DFT results

Calculations on hexagonal SrZnSb (P6₃/mmc) with r²SCAN yield a density of states within about 0.2 eV of the Fermi level of 0.454 states/eV per atom, a Drude plasma energy (mean over directions) of 3.947 eV, a Drude plasma energy (in the basal plane) of 4.456 eV, a Drude plasma energy (along c) of 2.652 eV, a resistivity times mean free path, ρλ (mean over directions) of 19.72 10⁻¹⁶ Ω m² and a resistivity times mean free path, ρλ (in the basal plane) of 15.94 10⁻¹⁶ Ω m². Calculations on tetragonal TaAu₄ (I4/mmm) with TASK yield a density of states within about 0.4 eV of the Fermi level of 0.384 states/eV per atom. With PET-OMat-S (machine-learned potential), we obtain for rhombohedral La₆TeS₁₂ (R3̄) a lowest optical phonon at the zone centre (negative if imaginary) of 55.83 cm⁻¹. Calculations on monoclinic Na₂NiZnO₄ (P2/m) with HSE06 (remark: doubtful) yield a calculated band gap of 1.18 eV. With HSE06, we obtain for monoclinic W₂SeSO₈ (Cm) a volume of 13.3 Å³ per atom. Calculations on Y2TaVO8 (I-4m2) with PBEsol yield a formation energy of -3.17 eV per atom. Calculations on 1T-niobium diselenide (P3̄m1) with r2SCAN+D3(BJ) yield a density of states within about 0.2 eV of the Fermi level of 0.599 states/eV per atom and a mean Fermi velocity of 4.557 10⁵ m/s. With rVV10+SOC, we obtain for cubic CrPd₃ (Pm3̄m) (lattice parameters set to CrRh₃ values) a net magnetic moment of 0.61 μB per atom.